First-principles data

[PBEsol] LaY3Hf2Zr2O14 in C2/m: ΔH_mix relative to LaY₃Hf₄O₁₄ (R3̄m) and LaY₃Zr₄O₁₄ (R3̄m) = -0.028 meV/atom